Calculated properties

Q: What does a collision-limit estimate on ωB97M(2)//PBE0-D3(BJ) give for the gas-phase reaction NbF4(NHMe) → NbF4 + NHMe (remark: not checked against measurements)?
A: The upper limit of log10 k∞ (k∞ in s⁻¹) at 200 °C is -17.3, the upper limit of log10 k∞ (k∞ in s⁻¹) at 300 °C is -10.9 and the upper limit of log10 k∞ (k∞ in s⁻¹) at 400 °C is -6.5.

Q: What does a collision-limit estimate on PBE0-D3(BJ) give for the gas-phase reaction MoF4(OH) → MoF4 + OH (remark: not checked against measurements)?
A: The upper limit of log10 k∞ (k∞ in s⁻¹) at 200 °C is -17.5, the upper limit of log10 k∞ (k∞ in s⁻¹) at 300 °C is -11.3 and the upper limit of log10 k∞ (k∞ in s⁻¹) at 400 °C is -7.0.

Task: estimate the a collision-limit estimate on ωB97M-V//PBE0-D3(BJ) result for the gas-phase reaction Hf(NEt2)(OMe)3 → Hf(OMe)3 + NEt2 (remark: not checked against measurements).
Answer: upper limit of log10 k∞ (k∞ in s⁻¹) at 200 °C -20.0, upper limit of log10 k∞ (k∞ in s⁻¹) at 300 °C -12.7 and upper limit of log10 k∞ (k∞ in s⁻¹) at 400 °C -7.7

Task: estimate the a collision-limit estimate on ωB97M(2)//PBE0-D3(BJ) result for the gas-phase reaction LaCl3(PH3) → LaCl3 + PH3 (remark: not checked against measurements).
Answer: upper limit of log10 k∞ (k∞ in s⁻¹) at 200 °C 9.7, upper limit of log10 k∞ (k∞ in s⁻¹) at 300 °C 11.0 and upper limit of log10 k∞ (k∞ in s⁻¹) at 400 °C 11.9

Task: estimate the a collision-limit estimate on ωB97M(2)//PBE0-D3(BJ) result for the gas-phase reaction HfCl3(NEt2) → HfCl3 + NEt2 (remark: not checked against measurements).
Answer: upper limit of log10 k∞ (k∞ in s⁻¹) at 200 °C -26.0, upper limit of log10 k∞ (k∞ in s⁻¹) at 300 °C -18.1 and upper limit of log10 k∞ (k∞ in s⁻¹) at 400 °C -12.6

Task: estimate the a collision-limit estimate on PBE0-D3(BJ) result for the gas-phase reaction [Mo(OH)4]2 → 2 Mo(OH)4 (remark: not checked against measurements; a ground state's spin is unsure).
Answer: upper limit of log10 k∞ (k∞ in s⁻¹) at 200 °C 1.5, upper limit of log10 k∞ (k∞ in s⁻¹) at 300 °C 4.8 and upper limit of log10 k∞ (k∞ in s⁻¹) at 400 °C 7.1

Task: estimate the a collision-limit estimate on ωB97M-V//PBE0-D3(BJ) result for the gas-phase reaction AlEt3(py) → AlEt3 + pyridine (py: pyridine) (remark: not checked against measurements).
Answer: upper limit of log10 k∞ (k∞ in s⁻¹) at 200 °C 6.1, upper limit of log10 k∞ (k∞ in s⁻¹) at 300 °C 8.2 and upper limit of log10 k∞ (k∞ in s⁻¹) at 400 °C 9.7

Task: estimate the a collision-limit estimate on CCSD(T)//PBE0-D3(BJ) result for the gas-phase reaction SnMe2(NH2)2 → SnMe2(NH2) + NH2 (remark: not checked against measurements).
Answer: upper limit of log10 k∞ (k∞ in s⁻¹) at 200 °C -16.7, upper limit of log10 k∞ (k∞ in s⁻¹) at 300 °C -10.6 and upper limit of log10 k∞ (k∞ in s⁻¹) at 400 °C -6.3